Simulation summary

compound, symmetry, case, theory, remark, surface energy [J/m2]
CoPtCu, P4mm, "(110) surface, 3.8 Å film", DFT-PBEsol, -, 2.27
Pb2Ti3O8(110) slab, C2/m, t_film = 16.0 Å, DFT-PBEsol, -, 0.56
Ca6NiSb2, P-62m, "(10-10) surface, 21.4 Å film", DFT (LDA), doubtful: it includes the strain energy of another functional's geometry, 0.64
ordered Ba0.5Ca0.5Te2(100) slab, P4/nbm, t_film = 3.4 Å, N12, doubtful: it includes the strain energy of another functional's geometry, 0.42
Ba6Sr2Pd(111) slab, Fm-3m, t_film = 7.2 Å, r2SCAN+SOC, -, 0.27
AgCd2AlSe4(100) slab, I-42m, t_film = 15.0 Å, DFT (LDA), doubtful: it includes the strain energy of another functional's geometry, 0.67
Cu2HgSiSeTe3(010) slab, Cm, t_film = 4.3 Å, r2SCAN+SOC, doubtful: it includes the strain energy of another functional's geometry, 0.33
Ca2Fe2Ge2N(010) slab, C2/m, t_film = 5.9 Å, r2SCAN+rVV10, doubtful: it includes the strain energy of another functional's geometry, 1.44
YAgSe2(11-20) slab, P-3m1, t_film = 16.1 Å, optB88-vdW, doubtful: it includes the strain energy of another functional's geometry, 0.81
Ba2NH, P-3m1, "(11-20) surface, 3.9 Å film", DFT-PBEsol, -, 0.36
MoAlN2(11-20) slab, P3m1, t_film = 4.5 Å, DFT-r2SCAN, -, 1.50
ordered Mg0.5Hg0.5Te(11-20) slab, P3m1, t_film = 4.6 Å, DFT-r2SCAN, -, 0.21
HfNb2Ge(001) slab, Cmcm, t_film = 8.1 Å, r2SCAN+SOC, doubtful: it includes the strain energy of another functional's geometry, 2.31
Co8Si(110) slab, I4/mmm, t_film = 10.4 Å, DFT-r2SCAN, -, 2.48
CdHg2S3, I-4m2, "(100) surface, 4.1 Å film", DFT-HSE06, -, 0.20
TiNbMo2(110) slab, Fm-3m, t_film = 8.9 Å, DFT-PBEsol, -, 2.54
VMn5Ga4, P4/mmm, "(110) surface, 8.0 Å film", DFT-r2SCAN, doubtful: it includes the strain energy of another functional's geometry, 1.11
Sc2CS(11-20) slab, P63/mmc, t_film = 8.5 Å, DFT-r2SCAN, -, 1.83
Hf2N2O(100) slab, C2/m, t_film = 4.4 Å, DFT-r2SCAN, -, 2.09
Ta2Fe3Co(10-10) slab, P63/mmc, t_film = 8.1 Å, DFT-r2SCAN, -, 2.79
Li4SrAs2(11-20) slab, R-3m, t_film = 4.4 Å, DFT-r2SCAN, -, 0.68
YCu2Zn(100) slab, Pnma, t_film = 10.2 Å, MACE-MPA-0 (machine-learned potential), -, 1.26
Mn2IrAl, F-43m, "(110) surface, 4.1 Å film", DFT-HSE06, doubtful: it includes the strain energy of another functional's geometry, 1.51
Y5Sc4In4(101) slab, I4/m, t_film = 13.2 Å, DFT-HSE06, doubtful: it includes the strain energy of another functional's geometry, 1.30
Pd8Au3, C2/m, "(100) surface, 8.5 Å film", SG4, doubtful: it includes the strain energy of another functional's geometry, 1.90
Ta2Nb(10-10) slab, P-3m1, t_film = 16.1 Å, PET-MAD-S 1.6 (machine-learned potential), -, 2.87
SrPtZn(10-10) slab, P-62m, t_film = 18.8 Å, PET-OMat-S (machine-learned potential), -, 0.66
RuPdO4, Cmmm, "(010) surface, 9.5 Å film", mBEEF, doubtful: it includes the strain energy of another functional's geometry, 1.05
Ga2AlBAs4, Cm, "(010) surface, 5.7 Å film", r2SCAN+rVV10, -, 0.91
BaRh2In(10-10) slab, R-3m, t_film = 8.0 Å, BEEF-vdW, doubtful: it includes the strain energy of another functional's geometry, 0.99
SrMgZn(11-20) slab, P-6m2, t_film = 7.2 Å, DFT-PBEsol, -, 0.70
Sc2Pd2Sn, R-3m, "(0001) surface, 9.8 Å film", DFT (LDA), doubtful: it includes the strain energy of another functional's geometry, 1.52